DFT results

Compound	Space group	Theory	Remark	Energy of mixing from HfGa3 and HfZn3 in the I4/mmm structure [meV/atom]
intermetallic HfZn2Ga	F222	rMS-RPBEl	doubtful: the cell and its end members may not have kept one structure	86.21